Calculated properties

GeSe2 [P42/nmc]; DFT-r2SCAN; average volume per atom 26.8 Å3/atom
AlAs4GaIn2 [I-4]; DFT-HSE06; formation energy per atom -0.43 eV/atom
Fe4NiGa [C2/m]; DFT-r2SCAN; average volume per atom 11.8 Å3/atom
AlBa7GdO24Ti6Zr [R3m]; DFT-r2SCAN (remark: the magnetic order is undecided); largest site-resolved magnetic moment 6.88 μ_B; net magnetization 0.16 T; energy by which FM order is favored over the best competing order 0.0 meV per magnetic atom
CaMg2N6Zr3 [R3m]; DFT-r2SCAN; formation energy per atom -1.57 eV/atom
PbTa13W6 [I4/mmm]; r²SCAN+rVV10, for its lowest face; E_surf 0.40 J m-2; work function Φ 4.34 eV
CoO4V [Cmcm], element: O; r²SCAN+U; energy to create one oxygen vacancy on a crystal facet 0.38 eV
Al5GaIn5S17ScTe [P1], beryllium substitutional on aluminum; r²SCAN, against HSE06's band edges; defect donor level below the conduction band edge 2.35 eV; deepest defect level measured from the nearest band edge 0.58 eV; depth of the impurity acceptor level above the top of the valence band 0.58 eV
Ba2O6ReY [Fm-3m]; DFT-r2SCAN; bulk modulus B0 154 GPa
AsBa2CdNaS3Sr [R3m]; an optimally tuned hybrid with spin-orbit coupling; calculated band gap 2.10 eV
(10-4) Te4Zn3 surface [C2/c], slab: large; the study of adsorption in HSE06+D4 (starting from r²SCAN+rVV10's structures); HSE06-D4 adsorption energy of CO -0.43 eV
(100) Mg22SnTe24 surface [Amm2]; r²SCAN+rVV10; surface energy per unit area 0.41 J m-2